Computed values

compound	case	functional	remark	NQCC C_Q for ¹⁷O [MHz]
low-density non-crystalline InGaZnO₄ (mass density 5.24 g/cm³)	O atom (bonded to 1 In, 1 Ga and 1 Zn at 1.84 to 2.02 Å), sample 8, generated by quenching, no defect introduced	HSE06 on r2SCAN geometries	such values missed their lab check; a learned potential made the glass	5.47